Calculated properties

Q: What does PBE give for ZrAlC2 in P4/mmm (remark: without LO-TO splitting)?
A: The ω_max(Γ) is 639 cm-1.